DFT results

[RPBE on rescaled r²SCAN geometries] Ru (space group P63/mmc), free-standing 1.49 nm thick (0001) film, 7 atomic layers, 300 K, current along [1-100] (remark: not checked against measurements): ballistic conductance per unit width = 30.0 G₀/nm, G_ballistic/A = 1.54 ×10¹⁵ S/m², ratio of ballistic conductance per cross-sectional area to that of the bulk = 1.11, conductivity normalised by its bulk value at the same constant τ = 0.908
[RPBE on rescaled r²SCAN geometries] Ir (space group #225), isolated 0.68 nm thick (110) slab, conduction along [001] at 300 K, 5 atomic planes thick (remark: not checked against measurements; functionals differ widely on its moments): ballistic conductance per unit width at E − EF = -0.2 eV = 11.3 G₀/nm, ballistic conductance per unit width at E − EF = -0.1 eV = 11.9 G₀/nm, ballistic conductance per unit width at E − EF = +0.1 eV = 12.4 G₀/nm, ballistic conductance per unit width at E − EF = +0.2 eV = 12.5 G₀/nm
[PBEsol on rescaled r²SCAN geometries] RuAl (space group #221), isolated 0.75 nm thick (100) slab, thickness 5 atomic layers, two Al-terminated surfaces, plus an ordered top-side F adlayer, areal density 5.6 at./nm², T = 300 K, I ∥ [011] (remark: not checked against measurements): ballistic conductance per unit width = 6.01 G₀/nm, G_ballistic/A = 0.626 ×10¹⁵ S/m², ratio of ballistic conductance per cross-sectional area to that of the bulk = 0.457, conductivity normalised by its bulk value at the same constant τ = 0.451, ballistic conductance normalised by that of the bare film for the same transport direction = 1.29
[PBEsol on rescaled r²SCAN geometries] NiAl (space group #221), isolated 3.04 nm thick (110) slab, 15-atomic-layer slab, ordered H adsorption on the top side at a coverage of 8.6 × 10¹⁴ atoms/cm², conduction along [001] at 300 K (remark: not checked against measurements): ballistic conductance per unit width = 32.8 G₀/nm, G_ballistic/A = 0.837 ×10¹⁵ S/m², ratio of ballistic conductance per cross-sectional area to that of the bulk = 0.842, conductivity normalised by its bulk value at the same constant τ = 0.703, ballistic conductance normalised by that of the bare film for the same transport direction = 0.875
[PBEsol + non-self-consistent spin-orbit coupling on rescaled r²SCAN geometries] Mo (space group #229), isolated 0.63 nm thick (100) slab, conduction along [001] at 300 K, 4 atomic planes thick (remark: not checked against measurements; functionals differ widely on its moments): ballistic conductance per unit width = 11.0 G₀/nm, G_ballistic/A = 1.36 ×10¹⁵ S/m², ratio of ballistic conductance per cross-sectional area to that of the bulk = 1.05, conductivity normalised by its bulk value at the same constant τ = 0.505
[PBEsol + non-self-consistent spin-orbit coupling on rescaled r²SCAN geometries] Rh (space group Fm-3m), free-standing 1.35 nm thick (110) film, 10 atomic layers, 300 K, current along [001] (remark: not checked against measurements; functionals differ widely on its moments): ballistic conductance per unit width at E − EF = -0.2 eV = 21.6 G₀/nm, ballistic conductance per unit width at E − EF = -0.1 eV = 21.1 G₀/nm, ballistic conductance per unit width at E − EF = +0.1 eV = 23.7 G₀/nm, ballistic conductance per unit width at E − EF = +0.2 eV = 24.2 G₀/nm
[r2SCAN meta-GGA] Cu (space group #225), isolated 1.07 nm thick (100) slab, 6-atomic-layer slab, ordered O adsorption on the top side at a coverage of 7.8 × 10¹⁴ atoms/cm², conduction along [011] at 300 K (remark: not checked against measurements): ballistic conductance per unit width = 12.5 G₀/nm, G_ballistic/A = 0.901 ×10¹⁵ S/m², ratio of ballistic conductance per cross-sectional area to that of the bulk = 0.767, conductivity normalised by its bulk value at the same constant τ = 0.604, ballistic conductance normalised by that of the bare film for the same transport direction = 0.791
[PBEsol on rescaled r²SCAN geometries] CoSi2 (space group Fm-3m), free-standing 1.13 nm thick (110) film, 6 atomic layers, 300 K, current along [001] (remark: not checked against measurements): ballistic conductance per unit width = 5.57 G₀/nm, G_ballistic/A = 0.383 ×10¹⁵ S/m², ratio of ballistic conductance per cross-sectional area to that of the bulk = 0.475, conductivity normalised by its bulk value at the same constant τ = 0.215
[PBEsol on rescaled r²SCAN geometries] MoP (space group P-6m2), free-standing 1.75 nm thick (0001) film, 11 atomic layers, both faces Mo-terminated, 300 K, current along [1-100] (remark: not checked against measurements): ballistic conductance per unit width = 14.2 G₀/nm, G_ballistic/A = 0.633 ×10¹⁵ S/m², ratio of ballistic conductance per cross-sectional area to that of the bulk = 1.02, conductivity normalised by its bulk value at the same constant τ = 0.632
[r2SCAN meta-GGA] NiSi (space group #62), isolated 1.84 nm thick (010) slab, 11-atomic-layer slab, ordered F adsorption on the top side at a coverage of 3.5 × 10¹⁴ atoms/cm², conduction along [100] at 300 K (remark: not checked against measurements): ballistic conductance per unit width = 12.8 G₀/nm, G_ballistic/A = 0.539 ×10¹⁵ S/m², ratio of ballistic conductance per cross-sectional area to that of the bulk = 0.833, conductivity normalised by its bulk value at the same constant τ = 0.595, ballistic conductance normalised by that of the bare film for the same transport direction = 0.884
[RPBE on rescaled r²SCAN geometries] MoSi2 (space group I4/mmm), free-standing 0.68 nm thick (110) film, 3 atomic layers, with 5.6 Cl atoms/nm² adsorbed in an ordered layer on the top face, 300 K, current along [1-10] (remark: not checked against measurements): ballistic conductance per unit width = 5.32 G₀/nm, G_ballistic/A = 0.601 ×10¹⁵ S/m², ratio of ballistic conductance per cross-sectional area to that of the bulk = 5.19, conductivity normalised by its bulk value at the same constant τ = 2.83, ballistic conductance normalised by that of the bare film for the same transport direction = 0.954
[PBEsol + non-self-consistent spin-orbit coupling on rescaled r²SCAN geometries] Ag (space group #225), isolated 1.19 nm thick (111) slab, conduction along [10-1] at 300 K, 5 atomic planes thick (remark: not checked against measurements): ballistic conductance per unit width at E − EF = -0.2 eV = 14.0 G₀/nm, ballistic conductance per unit width at E − EF = -0.1 eV = 14.0 G₀/nm, ballistic conductance per unit width at E − EF = +0.1 eV = 14.2 G₀/nm, ballistic conductance per unit width at E − EF = +0.2 eV = 14.4 G₀/nm
[RPBE on rescaled r²SCAN geometries] RhAl (space group Pm-3m), free-standing 2.95 nm thick (110) film, 14 atomic layers, 300 K, current along [1-10] (remark: not checked against measurements): ballistic conductance per unit width = 14.0 G₀/nm, G_ballistic/A = 0.364 ×10¹⁵ S/m², ratio of ballistic conductance per cross-sectional area to that of the bulk = 0.868, conductivity normalised by its bulk value at the same constant τ = 0.759
[PBEsol + non-self-consistent spin-orbit coupling on rescaled r²SCAN geometries] IrAl (space group Pm-3m), free-standing 3.03 nm thick (111) film, 35 atomic layers, both faces Al-terminated, 300 K, current along [1-21] (remark: not checked against measurements): ballistic conductance per unit width at E − EF = -0.2 eV = 12.3 G₀/nm, ballistic conductance per unit width at E − EF = -0.1 eV = 12.0 G₀/nm, ballistic conductance per unit width at E − EF = +0.1 eV = 11.4 G₀/nm, ballistic conductance per unit width at E − EF = +0.2 eV = 12.0 G₀/nm